AsClCrLi in P3m1 by MACE-MPA-0 (machine-learned potential) => ΔEf -0.67 eV atom⁻¹